DFT results

Calculations on polar orthorhombic (Pca21) Hf0.5Zr0.5O2 with La on 6.25% of the cation sites and Ta on 6.25% of the cation sites ((001) layer strained biaxially by 0%, random alloy modelled by a single Hf14Zr14La2Ta2O64 SQS, no domain walls, long axis as 1 and polarization direction as 3, fluorite taken as the nonpolar reference) with r2SCAN+rVV10 yield a frozen-ion piezoelectric stress coefficient e33 of 0.64 C/m2, an internal-strain contribution to the piezoelectric constant e33 of -2.33 C/m2 and a clamped-ion elastic stiffness C33 of 432 GPa.

With r2SCAN+rVV10, we obtain for polar orthorhombic (Pca21) ZrO2 with Al on 6.25% of the cation sites and Ta on 6.25% of the cation sites ((001) layer strained biaxially by -2%, random alloy modelled by a single Zr28Al2Ta2O64 SQS, no domain walls, long axis as 1 and polarization direction as 3, fluorite taken as the nonpolar reference) (remark: functionals disagree widely) a frozen-ion piezoelectric stress coefficient e33 of 0.64 C/m2 and an internal-strain contribution to the piezoelectric constant e33 of -1.54 C/m2.